Calculated properties

Compound	Symmetry	System	Theory	Remark	Enthalpy of formation [eV/atom]
InNbS4	I-4	-	PBEsol	-	-0.6
ordered PbS0.25Se0.25Te0.5	C2	-	r2SCAN+rVV10	doubtful: it includes the strain energy of another functional's geometry	-0.6
ordered Ga0.375Al0.625N	P3m1	P3m1-ordered, unlike-pair fraction 38%	PBEsol	-	-1.2
ordered Cd0.5Hg0.5Te0.875Se0.125	P3m1	-	RPBE	doubtful: it includes the strain energy of another functional's geometry	-0.3
ScB3N4	P-6m2	-	MACE-MPA-0 (machine-learned potential)	doubtful: it includes the strain energy of another functional's geometry	0.1
Al2GaPAs2	P3m1	-	PET-MAD-S 1.6 (machine-learned potential)	-	-0.6
Ni3Pt	P2/m	-	PBE	-	0.0
V2CuMg2O8	P21/c	-	PBE+U	-	-2.4
Sn3Si	P63mc	-	PET-OMat-S (machine-learned potential)	-	0.1
CoErO3 perovskite	-	-	PBE+U	-	-2.7
ordered Ti0.5Hf0.5Se2	Imma	-	r2SCAN	-	-1.4
HfZnCu2Se4	I-42m	-	r2SCAN	-	-0.8
BaMgHfTiO6	F-43m	-	PBEsol	-	-2.9
MgNaAs	P4/nmm	-	SevenNet-0 (machine-learned potential)	-	-0.6
ReTaS4	P-6m2	-	optB88-vdW	-	-0.9
PdCo3Fe4	Im-3m	-	PBEsol	-	0.1